Calculated properties

AlAs/In0.0625Al0.625Ga0.3125As interface grown on GaAs(110)
functional: HSE06 + spin-orbit coupling
E_c(In0.0625Al0.625Ga0.3125As) - E_c(AlAs): 0.163 eV
E_v(AlAs) - E_v(In0.0625Al0.625Ga0.3125As): -0.262 eV
computed bandgap of AlAs: 1.969 eV
computed bandgap of In0.0625Al0.625Ga0.3125As: 1.870 eV

β-Al1.5In0.25Ga0.25O3/β-Al0.75In0.5Ga0.75O3 interface grown on β-Ga2O3(010)
functional: a dielectric-dependent hybrid + spin-orbit coupling
E_c(β-Al0.75In0.5Ga0.75O3) - E_c(β-Al1.5In0.25Ga0.25O3): -1.000 eV
computed bandgap of β-Al1.5In0.25Ga0.25O3: 6.176 eV
computed bandgap of β-Al0.75In0.5Ga0.75O3: 4.960 eV

PbSnxTi1−xO3 (x = 0.75)/CaZrO3 interface grown on LaInO3(001)
functional: a dielectric-dependent hybrid + spin-orbit coupling
remark: this method failed a lab check: barrier for electrons
E_c(CaZrO3) - E_c(PbSn0.75Ti0.25O3): 1.759 eV

In0.625Al0.375As0.875Sb0.125/Al0.5Ga0.5As0.5Sb0.5 on InAs(001)
functional: HSE06 + spin-orbit coupling
E_c(Al0.5Ga0.5As0.5Sb0.5) - E_c(In0.625Al0.375As0.875Sb0.125): 0.583 eV
E_v(In0.625Al0.375As0.875Sb0.125) - E_v(Al0.5Ga0.5As0.5Sb0.5): -0.220 eV
computed bandgap of In0.625Al0.375As0.875Sb0.125: 0.715 eV
computed bandgap of Al0.5Ga0.5As0.5Sb0.5: 1.079 eV

LaAlxLu1−xO3 (x = 0.75)/Sr0.5Pb0.5Ti0.5Ge0.5O3 interface grown on SrTiO3(001)
functional: a dielectric-dependent hybrid + spin-orbit coupling
remark: this method failed a lab check: barrier for electrons
E_c(Sr0.5Pb0.5Ti0.5Ge0.5O3) - E_c(LaAl0.75Lu0.25O3): -1.908 eV

Ge/Si1−xGex (x = 0.03125) interface grown on Si(001)
functional: HSE06 + spin-orbit coupling
E_c(Si0.96875Ge0.03125) - E_c(Ge): -0.385 eV
E_v(Ge) - E_v(Si0.96875Ge0.03125): 1.027 eV
computed bandgap of Ge: 0.455 eV
computed bandgap of Si0.96875Ge0.03125: 1.097 eV

PbSnO3/BaZrxTi1−xO3 (x = 0.25) interface grown on BaZr0.25Ti0.75O3(001)
functional: a dielectric-dependent hybrid + spin-orbit coupling
remark: this method failed a lab check: barrier for electrons
E_c(BaZr0.25Ti0.75O3) - E_c(PbSnO3): -0.066 eV

Sr0.5Pb0.5Zr0.25Ti0.75O3/LaAl0.25Sc0.75O3 on KTaO3(001)
functional: a dielectric-dependent hybrid + spin-orbit coupling
remark: this method failed a lab check: barrier for electrons
E_c(LaAl0.25Sc0.75O3) - E_c(Sr0.5Pb0.5Zr0.25Ti0.75O3): 2.753 eV

AgSbO3/BiAlxSc1−xO3 (x = 0.25) interface grown on AgSbO3(001)
functional: a dielectric-dependent hybrid + spin-orbit coupling
remark: this method failed a lab check: barrier for electrons
E_c(BiAl0.25Sc0.75O3) - E_c(AgSbO3): 2.583 eV

AlAs0.875Sb0.125/Al0.5625Ga0.4375As on GaAs(001)
functional: HSE06 + spin-orbit coupling
E_c(Al0.5625Ga0.4375As) - E_c(AlAs0.875Sb0.125): 0.285 eV
E_v(AlAs0.875Sb0.125) - E_v(Al0.5625Ga0.4375As): 0.047 eV
computed bandgap of AlAs0.875Sb0.125: 1.624 eV
computed bandgap of Al0.5625Ga0.4375As: 1.956 eV

Si1−xGex (x = 0.84375)/Si1−xGex (x = 0.71875) interface grown on Si0.28125Ge0.71875(110)
functional: HSE06 + spin-orbit coupling
E_c(Si0.28125Ge0.71875) - E_c(Si0.15625Ge0.84375): -0.061 eV
E_v(Si0.15625Ge0.84375) - E_v(Si0.28125Ge0.71875): 0.134 eV
computed bandgap of Si0.15625Ge0.84375: 0.875 eV
computed bandgap of Si0.28125Ge0.71875: 0.948 eV

Si1−xGex (x = 0.5625)/Si0.8125Ge0.125Sn0.0625 interface grown on Si0.75Ge0.25(001)
functional: HSE06 + spin-orbit coupling
E_c(Si0.8125Ge0.125Sn0.0625) - E_c(Si0.4375Ge0.5625): -0.175 eV
E_v(Si0.4375Ge0.5625) - E_v(Si0.8125Ge0.125Sn0.0625): 0.203 eV
computed bandgap of Si0.4375Ge0.5625: 0.854 eV
computed bandgap of Si0.8125Ge0.125Sn0.0625: 0.883 eV

In0.75Al0.25As0.3125P0.6875/InP interface grown on InP(001)
functional: HSE06 + spin-orbit coupling
E_c(InP) - E_c(In0.75Al0.25As0.3125P0.6875): -0.184 eV
E_v(In0.75Al0.25As0.3125P0.6875) - E_v(InP): 0.063 eV
computed bandgap of In0.75Al0.25As0.3125P0.6875: 1.506 eV
computed bandgap of InP: 1.384 eV

InAs1−xPx (x = 0.8125)/InAs1−xPx (x = 0.5625) interface grown on InP(110)
functional: HSE06 + spin-orbit coupling
E_c(InAs0.4375P0.5625) - E_c(InAs0.1875P0.8125): -0.088 eV
E_v(InAs0.1875P0.8125) - E_v(InAs0.4375P0.5625): -0.173 eV
computed bandgap of InAs0.1875P0.8125: 1.180 eV
computed bandgap of InAs0.4375P0.5625: 0.919 eV

Hg0.125Cd0.875Se/Hg0.375Mg0.625Se on ZnTe(001)
functional: HSE06 + spin-orbit coupling
E_c(Hg0.375Mg0.625Se) - E_c(Hg0.125Cd0.875Se): 0.327 eV
E_v(Hg0.125Cd0.875Se) - E_v(Hg0.375Mg0.625Se): 0.217 eV
computed bandgap of Hg0.125Cd0.875Se: 1.132 eV
computed bandgap of Hg0.375Mg0.625Se: 1.675 eV

Si1−xSnx (x = 0.03125)/Si0.78125Ge0.1875Sn0.03125 interface grown on Si0.75Ge0.25(001)
functional: HSE06 + spin-orbit coupling
E_c(Si0.78125Ge0.1875Sn0.03125) - E_c(Si0.96875Sn0.03125): 0.133 eV
E_v(Si0.96875Sn0.03125) - E_v(Si0.78125Ge0.1875Sn0.03125): -0.151 eV
computed bandgap of Si0.96875Sn0.03125: 0.982 eV
computed bandgap of Si0.78125Ge0.1875Sn0.03125: 0.964 eV

AlAs/AlxGa1−xAs (x = 0.125) interface grown on GaAs(001)
functional: HSE06 + spin-orbit coupling
E_c(Al0.125Ga0.875As) - E_c(AlAs): -0.018 eV
E_v(AlAs) - E_v(Al0.125Ga0.875As): -0.515 eV
computed bandgap of AlAs: 1.971 eV
computed bandgap of Al0.125Ga0.875As: 1.439 eV

MgS/ZnxMg1−xS (x = 0.125) interface grown on GaAs(110)
functional: HSE06 + spin-orbit coupling
E_c(Zn0.125Mg0.875S) - E_c(MgS): -0.128 eV
E_v(MgS) - E_v(Zn0.125Mg0.875S): -0.179 eV
computed bandgap of MgS: 4.532 eV
computed bandgap of Zn0.125Mg0.875S: 4.225 eV

HgxCd1−xTe (x = 0.375)/CdxMg1−xTe (x = 0.75) interface grown on CdTe(001)
functional: HSE06 + spin-orbit coupling
E_c(Cd0.75Mg0.25Te) - E_c(Hg0.375Cd0.625Te): 0.695 eV
E_v(Hg0.375Cd0.625Te) - E_v(Cd0.75Mg0.25Te): 0.345 eV
computed bandgap of Hg0.375Cd0.625Te: 0.603 eV
computed bandgap of Cd0.75Mg0.25Te: 1.643 eV

PbGeO3/AgSbO3 interface grown on PbGeO3(001)
functional: a dielectric-dependent hybrid + spin-orbit coupling
remark: this method failed a lab check: barrier for electrons
E_c(AgSbO3) - E_c(PbGeO3): 0.102 eV

In0.25Al0.25Ga0.5As0.25Sb0.75/In0.125Al0.4375Ga0.4375Sb interface grown on InAs(001)
functional: HSE06 + spin-orbit coupling
E_c(In0.125Al0.4375Ga0.4375Sb) - E_c(In0.25Al0.25Ga0.5As0.25Sb0.75): 0.471 eV
E_v(In0.25Al0.25Ga0.5As0.25Sb0.75) - E_v(In0.125Al0.4375Ga0.4375Sb): -0.077 eV
computed bandgap of In0.25Al0.25Ga0.5As0.25Sb0.75: 0.680 eV
computed bandgap of In0.125Al0.4375Ga0.4375Sb: 1.075 eV

β-(InxGa1−x)2O3 (x = 0.125)/β-Al0.75In0.5Ga0.75O3 interface grown on β-Ga2O3(001)
functional: a dielectric-dependent hybrid + spin-orbit coupling
E_c(β-Al0.75In0.5Ga0.75O3) - E_c(β-In0.25Ga1.75O3): 0.229 eV
computed bandgap of β-In0.25Ga1.75O3: 4.863 eV
computed bandgap of β-Al0.75In0.5Ga0.75O3: 4.990 eV

ZnSe/ZnSe0.8125Te0.1875 on ZnSe(001)
functional: HSE06 + spin-orbit coupling
E_c(ZnSe0.8125Te0.1875) - E_c(ZnSe): 0.070 eV
E_v(ZnSe) - E_v(ZnSe0.8125Te0.1875): -0.388 eV
computed bandgap of ZnSe: 2.323 eV
computed bandgap of ZnSe0.8125Te0.1875: 2.005 eV

AlAs1−xPx (x = 0.5)/GaAs1−xPx (x = 0.75) interface grown on GaP(001)
functional: HSE06 + spin-orbit coupling
E_c(GaAs0.25P0.75) - E_c(AlAs0.5P0.5): 0.553 eV
E_v(AlAs0.5P0.5) - E_v(GaAs0.25P0.75): -0.418 eV
computed bandgap of AlAs0.5P0.5: 1.852 eV
computed bandgap of GaAs0.25P0.75: 1.987 eV

InxGa1−xAs (x = 0.6875)/InAs interface grown on InAs(001)
functional: HSE06 + spin-orbit coupling
E_c(InAs) - E_c(In0.6875Ga0.3125As): -0.009 eV
E_v(In0.6875Ga0.3125As) - E_v(InAs): 0.104 eV
computed bandgap of In0.6875Ga0.3125As: 0.205 eV
computed bandgap of InAs: 0.300 eV

GaAs1−xPx (x = 0.375)/GaAs interface grown on GaAs(001)
functional: HSE06 + spin-orbit coupling
E_c(GaAs) - E_c(GaAs0.625P0.375): -0.199 eV
E_v(GaAs0.625P0.375) - E_v(GaAs): -0.102 eV
computed bandgap of GaAs0.625P0.375: 1.605 eV
computed bandgap of GaAs: 1.304 eV

In0.625Al0.375As0.6875P0.3125/In0.375Ga0.625As0.9375P0.0625 interface grown on InP(001)
functional: HSE06 + spin-orbit coupling
E_c(In0.375Ga0.625As0.9375P0.0625) - E_c(In0.625Al0.375As0.6875P0.3125): -0.423 eV
E_v(In0.625Al0.375As0.6875P0.3125) - E_v(In0.375Ga0.625As0.9375P0.0625): -0.338 eV
computed bandgap of In0.625Al0.375As0.6875P0.3125: 1.405 eV
computed bandgap of In0.375Ga0.625As0.9375P0.0625: 0.644 eV

AlxGa1−xP (x = 0.5)/GaAs1−xPx (x = 0.625) interface grown on AlP(001)
functional: HSE06 + spin-orbit coupling
E_c(GaAs0.375P0.625) - E_c(Al0.5Ga0.5P): 0.314 eV
E_v(Al0.5Ga0.5P) - E_v(GaAs0.375P0.625): -0.576 eV
computed bandgap of Al0.5Ga0.5P: 2.211 eV
computed bandgap of GaAs0.375P0.625: 1.949 eV

In0.4375Al0.25Ga0.3125As0.625P0.375/In0.3125Al0.0625Ga0.625As0.8125P0.1875 interface grown on InP(001)
functional: HSE06 + spin-orbit coupling
E_c(In0.3125Al0.0625Ga0.625As0.8125P0.1875) - E_c(In0.4375Al0.25Ga0.3125As0.625P0.375): -0.220 eV
E_v(In0.4375Al0.25Ga0.3125As0.625P0.375) - E_v(In0.3125Al0.0625Ga0.625As0.8125P0.1875): -0.194 eV
computed bandgap of In0.4375Al0.25Ga0.3125As0.625P0.375: 1.258 eV
computed bandgap of In0.3125Al0.0625Ga0.625As0.8125P0.1875: 0.843 eV

GaAs/In0.3125Al0.3125Ga0.375P interface grown on GaAs(001)
functional: HSE06 + spin-orbit coupling
E_c(In0.3125Al0.3125Ga0.375P) - E_c(GaAs): 0.152 eV
E_v(GaAs) - E_v(In0.3125Al0.3125Ga0.375P): 0.589 eV
computed bandgap of GaAs: 1.304 eV
computed bandgap of In0.3125Al0.3125Ga0.375P: 2.045 eV

ZnSe/MgS interface grown on MgS(001)
functional: HSE06 + spin-orbit coupling
E_c(MgS) - E_c(ZnSe): 0.579 eV
E_v(ZnSe) - E_v(MgS): 1.637 eV
computed bandgap of ZnSe: 2.323 eV
computed bandgap of MgS: 4.539 eV

AlAs1−xSbx (x = 0.5)/Al0.375Ga0.625As0.375Sb0.625 interface grown on InAs0.4375P0.5625(001)
functional: HSE06 + spin-orbit coupling
E_c(Al0.375Ga0.625As0.375Sb0.625) - E_c(AlAs0.5Sb0.5): -0.043 eV
E_v(AlAs0.5Sb0.5) - E_v(Al0.375Ga0.625As0.375Sb0.625): -0.376 eV
computed bandgap of AlAs0.5Sb0.5: 1.497 eV
computed bandgap of Al0.375Ga0.625As0.375Sb0.625: 1.079 eV